First-principles data

A B dopant on a C site ($\mathrm{B_{C}}$) in BaZnCO$_{3}$F$_{2}$ (P6$_{3}$/m, #176) (B doping level: 25%) was studied in TASK, where its calculated widest band gap in the vicinity of the Fermi level equals 6.575 eV and its calculated energy gap between occupied and unoccupied states equals 0.222 eV.
A Ta dopant on a Zr site ($\mathrm{Ta_{Zr}}$) (site 1 of 2) in Zr$_{2}$Pt$_{2}$Se$_{7}$Te (P3m1, #156) (1/6 substitution) was studied in r2SCAN+D3(BJ), where its density of states within about 0.4 eV of the Fermi energy equals 0.235 states/eV per atom.
A Ge dopant on an As site ($\mathrm{Ge_{As}}$) (6-fold site) in SrAs$_{3}$ (C2/m, #12) (Ge doping level: 8.33%) was studied in DFT (PBEsol), where its density of states within about 0.4 eV of the Fermi energy equals 0.184 states/eV per atom.
Within HISS, a Rh dopant on a Cu site ($\mathrm{Rh_{Cu}}$) in 2H-CuAlO$_{2}$ (P6$_{3}$/mmc, #194) (Rh doping level: 5.56%) is found to have a calculated energy gap between occupied and unoccupied states of 1.826 eV.
Ga substituting for V in scheelite-type ScVO4 (I41/a) (1 in 8) was studied in r2SCAN meta-GGA, where its lattice parameter along the a axis equals 4.869 angstrom, its c equals 10.60 angstrom, its ⟨d⟩ from the doped site to its 4 NNs equals 1.854 angstrom and its relative change in volume per atom equals 0.566 %.
Within HSE06 hybrid DFT, the (10-10) surface of MgCN2 (R-3m) (7.5 Å film) is found to have an ionisation energy of 4.39 eV.
Within DFT (PBEsol), Al2Te3 (I41md) is found to have a formation energy of -0.36 eV/atom. Experimentally, Al2Te3 (phase not stated) has a formation enthalpy of -78 kcal/mol (298 K, combustion microbomb calorimetry).
A (010) thin film of Ga$_{3}$PAs$_{2}$ (film thickness ca. 10 Å, Miller–Bravais indices {10-10} in the hexagonal parent, Sb substitution at the outermost As positions) was studied in DFT (PBEsol), where its electron affinity χ equals 3.91 eV.
A Ge dopant on a Ga site ($\mathrm{Ge_{Ga}}$) in ZnGaNO (Pca2$_{1}$, #29) (1/8 substitution) was studied in PET-OMAD-S+D3(BJ) (machine-learned potential), where its energy of substitution equals 0.85 eV.
Within HSE06 hybrid DFT, SrCuGe (P6$_{3}$/mmc, #194) is found to have a density of states within about 0.4 eV of the Fermi energy of 0.475 states/eV per atom.
A neutral Sc-on-Y antisite defect ($\mathrm{Sc_{Y}}$) in YSc$_{2}$AlN$_{4}$ (R-3m, #166) (32-atom host supercell, chemical potentials taken from the elemental phases) was studied in DFT (PBEsol), where its formation energy E$_{f}$ equals -0.77 eV.
Within Buckingham (force field), the (110) rutile TiO$_{2}$ surface (film thickness 9.8 Å) is found to have a surface energy of 1.80 J/m^2. When TiO2 (rutile, P42/mnm) is measured, the mean surface energy is 2.2 J/m² (anhydrous surface).
Within DFT (PBEsol), a neutral Te vacancy (site 3 of 5) in Cd2Hg4STe5 (P3m1) (36-atom cell, from the pure elements) is found to have a formation energy E$_{f}$ of 2.43 eV.
NiO$_{2}$ (R-3m, #166) was studied in HSE12, where its calculated band-gap energy equals 3.08 eV.
Within HSE06 hybrid DFT, the (010) Zn$_{4}$SSe$_{3}$ surface (Cm, #8) (film thickness 3.9 Å) is found to have a surface energy of 0.29 J/m^2.
Within DFT-LDA, the (10-11) ScInO surface (R-3m, #166) (film thickness 11.8 Å) (remark: doubtful) is found to have a density of states within about 0.2 eV of the Fermi energy of 0.289 states/eV per atom.